Computed values

Crystal & Symmetry & System & measured & Theory & Remark & Computed band gap [eV] \\
\hline
C$_{8}$H$_{10}$N$_{2}$O$_{3}$ & Cc, monoclinic & - & - & DD-r2SCANH & - & 5.20 \\
Sr$_{3}$Cd$_{2}$SnGe & C2/m, monoclinic & - & - & DFT-r2SCAN & - & 0.00 \\
C3H5N3O8 & Cmc21 & - & - & evGW0@PBEsol & - & 7.92 \\
ordered Mg$_{3}$Si$_{0.5}$Ge$_{1.5}$ & Amm2, orthorhombic & - & - & WC & - & 0.00 \\
PdF2-type NiF$_{2}$ & Pa-3, cubic & ++−− spin pattern & NiF2 (P42/mnm): band gap = 9.0 eV & evGW0@r2SCAN & doubtful: the step to a band edge, which was taken from another method's bands, may not hold here & 7.05 \\
Nb$_{5}$Pd$_{2}$ & I4/mmm, tetragonal & - & - & DFT-HSE06 & - & 0.00 \\
Li$_{3}$In & I4/mmm, tetragonal & - & - & HSE12s & - & 0.00 \\
CF$_{4}$ phase II & - & under 4 GPa & - & SOGGA & - & 9.92 \\